Computed values

[PBEsol ΔSCF on r²SCAN+rVV10 geometries] OH-terminated m-HfO₂(1̄11) (terminal OH: 2.3 nm⁻², bridging OH: 2.3 nm⁻²), surface O atom (bonded to 3 Hf, and to Zr of the adsorbate; 1.2 Å below the adsorbate-free surface's top heavy atom) beside reacted ZrCl4 (split into Cl3Zr (on Hf and O) and Cl (on Hf)), coverage 0.76 per nm² (remark: its lab check passed, but had no case like this; other products may be lower): core-level O 1s binding energy (from the vacuum level of the adsorbate-free surface, calibrated to one measured line) = 535.12 eV, core-level O 1s binding-energy shift (relative to the substrate's own line) = -0.23 eV
[r²SCAN ΔSCF on r²SCAN+rVV10 geometries] hydroxylated α-Al2O3(0001), with 15.3 bridging OH per nm², surface O atom (bonded to H and Al, and to Al of the adsorbate; donating 2 H bonds to O; 0.2 Å above the adsorbate-free surface's top heavy atom) beside the adsorbed product of the step O-H* + AlEt3 → O-AlEt2* + C2H6, coverage 0.73 per nm² (remark: its lab check passed, but had no case like this; the product may have lower forms): core-level O 1s binding energy (from the vacuum level of the adsorbate-free surface, calibrated to one measured line) = 536.19 eV, core-level O 1s binding-energy shift (relative to the substrate's own line) = 1.95 eV, initial-state part of the O 1s shift (relative to the substrate's own line) = 1.45 eV, final-state (screening) part of the O 1s shift (relative to the substrate's own line) = 0.50 eV
[PBEsol ΔSCF on r²SCAN+rVV10 geometries] rutile GeO₂(110) fluorinated to 5.6 bridging and 5.6 terminal F atoms nm⁻² (remark: its lab check passed, but had no case like this): core-level O 1s binding energy (interior line, about 6 Å deep, from the vacuum level, calibrated to one measured line) = 539.19 eV
[PBEsol ΔSCF on r²SCAN+rVV10 geometries] clean (110) surface of IrO₂ (remark: its lab check passed, but had no case like this; the thin slab distorts): core-level O 1s binding energy (interior line, in the bulk, from the Fermi level, calibrated to one measured line) = 530.59 eV
[r²SCAN ΔSCF on r²SCAN+rVV10 geometries] Ir(111) slab with a p(2×2) array of O adatoms in threefold fcc positions (¼ monolayer), surface O atom (bonded to 2 Ir, and to Ta of the adsorbate; 0.5 Å above the adsorbate-free surface's top heavy atom) beside reacted Ta(NMe2)5 (split into C10H28N5Ta (on Ir and O) and 2 × H (on Ir)), coverage 0.98 per nm² (remark: its lab check passed, but had no case like this; other products may be lower): core-level O 1s binding energy (from the Fermi level, calibrated to one measured line) = 529.65 eV
[r²SCAN ΔSCF on r²SCAN+rVV10 geometries] adsorbate-free wurtzite-type ZnO(101̄0), surface O atom (bonded to 2 Zn, and to Hf of the adsorbate; 0.2 Å below the adsorbate-free surface's top heavy atom) beside the adsorbed product of the step Hf(NMe2)3* → Hf(NMe2)2* + NMe2* (earlier: Hf(NMe2)4 dissociates at its bond to NMe2), coverage 0.75 per nm² (remark: its lab check passed, but had no case like this; the product may have lower forms): core-level O 1s binding energy (from the vacuum level of the adsorbate-free surface, calibrated to one measured line) = 535.74 eV, core-level O 1s binding-energy shift (relative to the substrate's own line) = 0.28 eV, initial-state part of the O 1s shift (relative to the substrate's own line) = 0.13 eV, final-state (screening) part of the O 1s shift (relative to the substrate's own line) = 0.15 eV
[r²SCAN ΔSCF on r²SCAN+rVV10 geometries] gaseous isopropanol (iPrOH), O atom (bonded to H and C), isolated molecule: core-level O 1s binding energy (from the vacuum level, calibrated to one measured line) = 538.50 eV, core-level O 1s binding-energy shift (relative to O bonded to 2 H in gaseous H2O) = -1.40 eV, initial-state part of the O 1s shift (relative to O bonded to 2 H in gaseous H2O) = -0.25 eV, final-state (screening) part of the O 1s shift (relative to O bonded to 2 H in gaseous H2O) = -1.15 eV
[LAK ΔSCF on r²SCAN geometries] a-HfO₂ between two TiN(001) contacts, added O atom (bonded to 1 Ti at 1.89 Å and 2 Hf at 2.00 to 2.05 Å; 1.7 Å into the amorphous HfO2 from the electrode's outer plane) at interstitial O (1.7 Å into the amorphous HfO2 from the electrode's outer plane) in a stack (remark: atoms' shifts narrowly missed their lab check; one small model of the interface; the stack has a lower, rebuilt form; includes a wider rearrangement of the stack; atoms move off their sites; the oxide's binding energies are probably too high): core-level O 1s binding energy (from the Fermi level, calibrated to one measured line) = 530.47 eV
[HSE06 ΔSCF on r²SCAN+rVV10 geometries] α-cristobalite SiO2(101) with 4.9 single silanols per nm², surface O atom (bonded to H and Si, and to Sn of the adsorbate; donating an H bond to O; level with the adsorbate-free surface's top heavy atom) beside intact adsorbed SnCl4, coverage 0.61 per nm² (remark: its lab check passed, but had no case like this): core-level O 1s binding energy (from the vacuum level of the adsorbate-free surface, calibrated to one measured line) = 538.98 eV, core-level O 1s binding-energy shift (relative to the substrate's own line) = 1.03 eV
[PBEsol ΔSCF on r²SCAN+rVV10 geometries] pristine ruthenium (0001) substrate, O atom (in CO; bonded to C; one of 2 alike) of the adsorbed product of the step W(CO)5* → W(CO)4* + CO* (earlier: W(CO)6 dissociates at its bond to CO), coverage 0.99 per nm² (remark: its lab check passed, but had no case like this; the product may have lower forms): core-level O 1s binding energy (from the Fermi level, calibrated to one measured line) = 531.75 eV
[PBEsol ΔSCF on r²SCAN+rVV10 geometries] hydroxylated (1̄11) face of monoclinic-phase ZrO₂ bearing 4.5 bridging OH groups per square nanometer, surface O atom (bonded to H and Zr, and to Hf of the adsorbate; 0.8 Å above the adsorbate-free surface's top heavy atom) beside reacted Hf(NEtMe)4 (turned into C12H33HfN4 (with H from the slab, on O and Zr)), coverage 0.75 per nm² (remark: its lab check passed, but had no case like this; other products may be lower): core-level O 1s binding energy (from the vacuum level of the adsorbate-free surface, calibrated to one measured line) = 536.12 eV, core-level O 1s binding-energy shift (relative to the substrate's own line) = 1.30 eV
[PBEsol ΔSCF on HSE06 geometries] Al2O3 on cation-terminated In0.5Ga0.5As(001), mean line of the regular O atoms inside the amorphous Al2O3 in a stack (remark: one small model of the interface; the alloy is an ordered stand-in): core-level O 1s binding energy (from the valence band maximum of In0.5Ga0.5As, calibrated to one measured line) = 531.13 eV